At the PBEsol level, HfZrCu2Si4 (P4mm) (biaxial ε∥ = +2%, (001) plane) shows a theoretical band gap of 0.00 eV.